Ti vacancy in a stack of monoclinic HfO2(010) between TiN(001) electrodes with 3.7 more O per nm², 4.2 Å inside the electrode from interface 1, at a site bonded to 6 N, 9.4×10¹³ per cm²
functional: LAK
remark: one site in one model; only its sign was checked against measurements
shift of the electron barrier (positive if the effective work function rises): -0.01 eV